{"formula": "cubic Ge (110) on tetragonal AlInAs₂ (100) [zincblende (110)]", "xc": "r2SCAN+rVV10 with HSE06 band edges", "remark": "not checked against measurements", "valence offset (film less substrate) [eV]": 0.79, "conduction offset (film less substrate) [eV]": 0.06}
{"formula": "tetragonal ZnF₂ (100) on monoclinic ZrS₃ (001)", "xc": "r2SCAN+rVV10 with HSE06 band edges", "valence offset (film less substrate) [eV]": -3.37, "conduction offset (film less substrate) [eV]": 0.82}